Calculated properties

Calculations on Y3Ag3PbSi2 [P-6] with PET-MAD-S 1.6 (machine-learned potential) yield a shear modulus (Hill average) of 45.01 GPa, a Young's modulus (Hill average) of 114.7 GPa, a highest zone-centre vibration of the computed cell of 273.1 cm⁻¹, an energy of mixing from YAgPb and YAgSi in the P-62m structure of 22.2 meV/atom, a Poisson's ratio (Hill average) of 0.274 and a longitudinal speed of sound in a polycrystal of 4.437 km/s. With DFT-PBEsol, we obtain for Fe2S3O12 [R-3] a largest spin moment on one atom of 4.048 μB. Experimentally, Fe2S3O12 (monoclinic, P21/c) has an ordered moment of 4.52 μB (for Fe, 4.2 K, both Fe sites constrained equal, powder neutron diffraction).